Within HSE06+SOC, electrons in tetragonal Rb2KScF6 is found to have a Seebeck coefficient S at T = 600 K and doping concentration 1e+18 cm⁻³ of -510 uV/K, a Seebeck coefficient S at T = 600 K and doping concentration 1e+19 cm⁻³ of -315 uV/K and a Seebeck coefficient S at T = 600 K and doping concentration 1e+20 cm⁻³ of -146 uV/K.